{"compound": "a-InGaZnO4 model prepared by cooling at 270 K/ps", "system": "Zn atom (neighbours O at 1.88, 1.93, 1.98 and 2.32 Å; nearest metal In at 2.80 Å; 4.78 Å from the defect) at an O vacancy holding one H (charge 0; as H on metal; the missing O was bonded to 2 In and 2 Zn; nearest metals Zn at 1.7 Å, Zn at 1.7 Å, In at 2.7 Å, Ga at 3.0 Å and In at 3.2 Å)", "method": "HSE06 on r²SCAN geometries", "remark": "not checked against measurements; a learned potential made the glass; the structure isn't a minimum in HSE06; it may ionize in a larger cell; the isotropic part lacks core polarization; this form is never the stable one in HSE06", "Fermi contact term a_iso for ⁶⁷Zn [MHz]": 4.0, "principal ⁶⁷Zn hyperfine coupling constant of smallest magnitude [MHz]": 0.4, "principal ⁶⁷Zn hyperfine coupling constant of intermediate magnitude [MHz]": -4.3, "largest-magnitude principal value of the ⁶⁷Zn hyperfine tensor [MHz]": 15.7}